formula & space group & theory & density of states within about 0.4 eV of the Fermi level [states/eV per atom] & energy of mixing from Ca2Ni2Ga and Ca2Pt2Ga in the Immm structure [meV/atom] \\
\hline
Ca4NiPt3Ga2 & Cm & HSE06 & 0.361 & -6.099 \\